Simulation summary

PBEsol+DMFT predicts that Zn substituting for Al in CoGa$_{4}$Al (I4/mcm) (1 in every 4 substituted) has a largest lasting moment of a d shell in the paramagnet of 0.110 μB and a largest instantaneous moment of a d shell of 1.350 μB. SevenNet-l3i5 (machine-learned potential) predicts that TlTaF$_{6}$ (Fm$\bar{3}$m) has an elastic constant C11 of 30.61 GPa, an elastic constant C12 of 7.14 GPa and an elastic constant C44 of 0.06 GPa. r2SCAN gives Pb substituting for Al in WAl$_{12}$ (Im$\bar{3}$) (1 in every 24 substituted) a density of states within about 0.4 eV of the Fermi level of 0.297 states/eV per atom. r²SCAN+rVV10 predicts that As substituting for Se in K$_{2}$AgVSe$_{4}$ (Fddd) (1 in every 16 substituted) has a theoretical gap between filled and empty levels of 0.551 eV. PBEsol predicts that MoCo$_{2}$Si$_{3}$ (R3m) has a volume of 13.2 Å³ per atom. AM05 gives a neutral Pt antisite on the Zn site in WPt$_{6}$Zn (P4/mmm) (calculated in a cell of 32 atoms) a density of states within about 0.4 eV of the Fermi level of 0.684 states/eV per atom. HSE06 gives P substituting for O (site 2 of 3) in CsLi2H3O3 (P21/m) (16.7% P) a lattice constant a of 8.206 Å, a lattice constant b of 5.283 Å, a lattice constant c of 6.725 Å, a mean distance from the doped site to its nearest neighbour of 1.427 Å and a change in volume per atom of 23.55 %. r2SCAN gives Nb substituting for Zn in trirutile zinc tantalate (1 in every 4 substituted) a lattice constant a of 4.768 Å, a lattice constant c of 9.200 Å, a mean distance from the doped site to its 6 nearest neighbours of 2.122 Å and a change in volume per atom of 1.352 %. r2SCAN predicts that a neutral Cd antisite on the Te site (next to 4 Cd) in Cd$_{5}$HgSe$_{4}$Te$_{2}$ (Cm) (calculated in a cell of 36 atoms) has a theoretical widest gap near the Fermi level of 0.358 eV and a theoretical gap between filled and empty levels of 0.146 eV. rVV10 predicts that TaWSSe$_{3}$ (Cm) has a density of states within about 0.4 eV of the Fermi level of 0.376 states/eV per atom. r2SCAN gives I substituting for Te in Sc$_{5}$Si$_{2}$Te (Fmmm) (1 in every 4 substituted) a lattice constant a of 10.12 Å, a lattice constant b of 10.13 Å, a lattice constant c of 12.96 Å, a mean distance from the doped site to its 10 nearest neighbours of 3.104 Å and a change in volume per atom of 0.136 %. rev-vdW-DF2 predicts that the (100) surface of LaPtAlSi2 (I4mm) (8.7 Å film) (remark: doubtful: it includes the strain energy of another functional's geometry) has a surface energy of 1.20 J/m².